r2SCAN on HSE06 geometries run on monoclinic HfO₂, Ca_Hf-Ti_Hf, charge -1, spin 1/2, about C1 symmetry, nucleus: Ti with 6 O at 1.84 to 2.16 Å, part of the defect, 2.78 Å from the atom with the most spin (remark: this charge is never the stable one) finished: spin-up minus spin-down electron count in the atom's Voronoi cell = -0.022 electrons